DFT results

According to HSE, Cu substituting for Mn (site 2 of 4) in Nb3WMn8 (P3m1) (1 in 24) (remark: doubtful: the cells may differ in a second way, such as a distortion that only some of them made, so their differences needn't come from the stated change) has a substitution energy of -1.81 eV.
According to HSE, a Na dopant on a Eu site in EuHBr (P4/nmm, tetragonal) (doped with 25% sodium) has a calculated widest gap near the Fermi level of 2.559 eV, a calculated gap between filled and empty levels of 0.000 eV, a net spin moment of the cell of 20 μB and a largest spin moment on one atom of 6.597 μB.
According to r²SCAN, Cu substituting for Pd in TiPd (P4/mmm) (1 in 16) has a substitution energy of 1.00 eV.
According to GGA-PBEsol, the (11-20) surface of Cd3ZnS3Te (P3m1, trigonal) (8.3 Å thick film) has a surface energy of 0.21 J/m2.
According to GGA-PBEsol, Zr10Ga6N (P-31m, trigonal) has a volume of 18.4 Å³/atom.
According to r²SCAN, the (001) surface of Au2Ag3 (Immm) (14.3 Å film) has a density of states within about 0.2 eV of the Fermi level of 0.265 states/eV per atom.
At the HSE level, the (010) surface of MgCdSe2 (Cm) (6.4 Å film) shows a calculated smallest direct gap of 2.956 eV.
According to AM05, the (001) surface of Pd5Al2 (C2/c) (3.6 Å film) has a work function of 4.28 eV.
At the GGA-PBEsol level, an Ag dopant on an Au site (11-fold site) in MgAu7Al2 (Fmmm, orthorhombic) (1 in every 21 substituted) shows a density of states within about 0.4 eV of the Fermi level of 0.295 states/eV per atom.
At the PET-OMat-S (machine-learned potential) level, the (100) surface of K2CaBr4 (C2/m, monoclinic) (6.1 Å thick film) shows a surface energy of 0.14 J/m2.
At the r²SCAN level, TiCrIrZn (F-43m, cubic) shows a volume of 14.1 Å³/atom.
According to rVV10, a neutral vacancy on the Se sublattice (site 2 of 6) in HfZr3Se6Te2 (P3m1, trigonal) (36-atom supercell, elemental reference states) has a formation energy of 3.63 eV.
At the AM05 level, In substituting for Ga in La3Ga4Cl (I4/mcm) (1 in 16) (remark: doubtful: it includes the strain energy of another functional's geometry) shows a substitution energy of 0.41 eV.
According to GGA-PBEsol, the (10-10) surface of Au5CuSn6 (P-31m, trigonal) (19.3 Å thick film) has a surface energy of 0.77 J/m2.
At the r²SCAN level, CsRb3RhO4 (Cm) (remark: doubtful) shows an electron effective mass of 4.80 m_e.
At the GGA-PBEsol level, VCrFe2 (F-43m) shows an elastic constant C44 of 124.9 GPa, a largest spin moment on one atom of 1.831 μB and a Poisson's ratio (Hill average) of 0.298.
At the evGW0@PBEsol level, Sc3Ag3Te2Se4 (C2/m, monoclinic) shows a calculated band gap of 1.58 eV.
According to vdW-DF-C09, the (110) surface of BaCoTaO5 (C2/c, monoclinic) (10.6 Å thick film) has an electron affinity of 3.79 eV.
According to r²SCAN, the (001) surface of Cs2PbCl2Br2 (I4/mmm, tetragonal) (8.9 Å thick film) has an electron affinity of 2.32 eV.
At the GGA-PBEsol level, the (11-20) surface of Ba2AuCuAs2 (P-6m2, hexagonal) (4.4 Å thick film) shows a surface energy of 0.70 J/m2.
According to PET-MAD-S 1.6 (machine-learned potential), a neutral Sr vacancy in SrTa3O6 (R3m) (50-atom cell, from the pure elements) has a formation energy of -3.76 eV.
At the GGA-PBEsol level, YMoW3Cu3O12 (R-3, rhombohedral) shows a formation energy of -1.72 eV/atom.
At the r²SCAN level, a sheet of GaSF (Pnnm) (2 layers) shows an electron affinity of 4.71 eV.
According to SG4, the (100) surface of Tl2HgSiSe4 (I-42m, tetragonal) (11.9 Å thick film) has a calculated smallest direct gap of 0.882 eV.